First-principles data

compound	space group	functional	unscreened Drude plasma frequency ħω_p [eV]	position of the lowest plasmon resonance [eV]	localised surface plasmon Q factor (−ε1/ε2) for 633 nm light	solar-weighted absorptance of an optically thick sample [%]	daylight transmittance of a 10 nm film [%]	average interband contribution to Im(ε) in the 800–2500 nm range
L12 MnZn3	Pm-3m	r2SCAN meta-GGA	4.49	13.87	0.08	38	16	34